Q: What does GFN1-xTB (tight binding) give for ordered Ga₀.₇₅Al₀.₂₅P₀.₇₅As₀.₂₅ [Amm2, no. 38] (-1.2% [100] uniaxial strain)?
A: The volume is 22.3 A^3/atom.

Q: What does r2SCAN give for PtCoSi [F-43m]?
A: The heat of formation is -0.50 eV atom⁻¹.

Q: What does r2SCAN give for rock salt chromium nitride (remark: not the ground state; doubtful)?
A: The heat of formation is -0.75 eV atom⁻¹.
Measurements on it find a formation enthalpy of -117.15 kJ/mol (single crystal, 298.15 K, equilibrium nitrogen pressures).

Task: estimate the PBE result for InGaMgO₄ [R3m, no. 160].
Answer: volume 12.3 A^3/atom